According to DFT-r2SCAN, LaBS$_{3}$ (Pna2$_{1}$) has a one-dimensional rms displacement of La atoms at 0 K of 0.038 Å, a one-dimensional rms displacement of B atoms at 0 K of 0.062 Å and a one-dimensional rms displacement of S atoms at 0 K of 0.055 Å.

According to DFT-r2SCAN, CuInAl$_{4}$S$_{8}$ (R3m) has a one-dimensional rms displacement of Cu atoms at 0 K of 0.050 Å, a one-dimensional rms displacement of In atoms at 0 K of 0.039 Å, a one-dimensional rms displacement of Al atoms at 0 K of 0.053 Å and a one-dimensional rms displacement of S atoms at 0 K of 0.048 Å.

According to DFT-r2SCAN, CdCrO$_{4}$ (Cmcm) has a one-dimensional rms displacement of Cd atoms at 0 K of 0.040 Å, a one-dimensional rms displacement of Cr atoms at 0 K of 0.041 Å and a one-dimensional rms displacement of O atoms at 0 K of 0.065 Å.

According to DFT-r2SCAN, FeNi$_{8}$ (I4/mmm) has a one-dimensional rms displacement of Fe atoms at 0 K of 0.039 Å and a one-dimensional rms displacement of Ni atoms at 0 K of 0.038 Å.